| Formula | Case | Functional | Remark | Minimum C-Ga distance between adsorbate C and surface Ga [Å] | Minimum C-As distance between adsorbate C and surface As [Å] | Largest C-F bond length change upon adsorption [Å] |
|---|---|---|---|---|---|---|
| CF2 adsorbed on GaAs(110), with one OH on each top Ga and one H on each top As | coverage 0.74 per nm², intact | r²SCAN+rVV10 | the surface is metastable, as it has a lower form; at best metastable, as a reacted form is lower in r2SCAN+rVV10; a bond of the surface opens | 2.01 | 2.00 | 0.076 |